Calculations on a phosphorus atom occupying an oxygen lattice site (PO) in corundum-type Ga2O3 (relaxed off-site P, interstitial–vacancy-like configuration, defect charge +5) with DFT-HSE06 yield an on-site force constant of P (softest direction) of 6.0 eV/Å², an on-site force constant of P (intermediate direction) of 38.4 eV/Å² and an on-site force constant of P (stiffest direction) of 53.9 eV/Å².